Simulation summary

Formula & Case & Method & Remark & O-H stretching vibration wavenumber without anharmonic correction [cm⁻¹] & r(O–H) [Å] & H Bader charge [e] \\
\hline
interstitial H in non-crystalline Sn-Zn oxide of metal ratio Sn:Zn = 1:2 & charge -1, as a hydroxyl whose O is bonded to Zn at 1.95 Å, Zn at 2.02 Å, Zn at 2.05 Å, with the next O 1.5 Å from H & r²SCAN & a learned potential made the glass; this method's wavenumbers just missed their lab check & 2679 & 1.017 & 0.63 \\